{"compound": "Hf6TaNbAl4", "space_group": "C2/m", "method": "r²SCAN", "average nearest-neighbor distance around Nb (CN = 14) [Å]": 3.070, "average nearest-neighbor distance around Ta (CN = 14) [Å]": 3.069}